Simulation summary

AlGa$_2$ScO$_6$ (R3), (0001) biaxial strain, ε$_∥$ = -2.25%, ε$_⊥$ = 0; DFT-PBE; hole effective mass (harmonic mean over directions) 1.984 m_0
Sc$_2$Ge$_2$Te$_5$ (P$\bar{3}$m1); DFT (LDA); hole effective mass (harmonic mean over directions) 0.701 m_0
GeP, sheet, -1.2% biaxial strain in its plane; GLLB-SC (remark: doubtful); hole effective mass (harmonic mean over directions) 0.331 m_0
cubic perovskite barium metatitanate, -1.5% (110) biaxial strain; GLLB-SC (remark: doubtful); hole effective mass (harmonic mean over directions) 0.726 m_0